Simulation summary

Ca5MgTi6O18 [Pmc21] | r²SCAN | maximum phonon frequency ω_max at the Gamma point (no NAC) 818 cm^-1